Calculated properties

Task: estimate the WC result for tetragonal TaMoCo4Al2 [P4/mmm, No. 123] (+1.5% isotropic strain within the (001) plane).
Answer: near-Fermi-level density of states (DOS, window half-width ≈ 0.2 eV) 0.761 states/eV per atom, near-EF spin polarization -17.14 % and largest local magnetic moment (spin contribution) 0.983 μ_B

Q: What does DFT (PBEsol) give for tetragonal Fe3Co4Si [I4/mmm, No. 139]?
A: The near-Fermi-level density of states (DOS, window half-width ≈ 0.2 eV) is 0.772 states/eV per atom, the near-EF spin polarization is -47.93 %, the Hill shear modulus is 92.39 GPa, the Hill-averaged Young's modulus is 242.9 GPa, the C11 is 369.0 GPa and the C12 is 71.81 GPa.